[PET-OMAD-S (machine-learned potential)] β-quartz silica: relative energy E_rel (reference: P212121 structure) = 9.51 meV per atom
[PBEsol] AgPd2Ti (Fm-3m): density = 10.03 g/cc, mean nearest-neighbour (NN) spacing = 2.706 Å, a-axis length = 6.249 Å, average nearest-neighbor distance at the 8-coordinate Ag site = 2.706 Å
[GLLB-SC] NaCl-type lithium iodide (remark: doubtful): hole effective mass (harmonic mean over directions) = 0.725 m₀
[PBE] Ge3V (Pm-3n), -0.75% uniaxial strain parallel to [111]: near-Fermi-level density of states (DOS, window half-width ≈ 0.2 eV) = 0.538 states/eV per atom, largest atomic spin magnetic moment = 1.398 Bohr magnetons
[PBEsol] ordered Hf0.5Zr0.5N (P4/mmm), +1.6% biaxial (001) strain at constant perpendicular cell length: min. optical phonon freq. at Γ (imag. as negative) = 170.9 1/cm
[PBE] Hf4N5Sc (I4/m), -2% uniaxial strain parallel to [110]: near-Fermi-level density of states (DOS, window half-width ≈ 0.2 eV) = 0.267 states/eV per atom, energy relative to the unstrained structure = 6.573 meV per atom, uniaxial stress σ (positive in tension) = -9.171 GPa
[GW (G0W0 from PBE)] 2H-cuprous aluminate, under uniaxial strain of -4.5% in the [0001] direction, other dimensions fixed: computed Eg (direct) = 3.540 eV
[SevenNet-l3i5 (machine-learned potential)] Hf2Nb2CrC5 (R3m): min. optical phonon freq. at Γ (imag. as negative) = 76.97 1/cm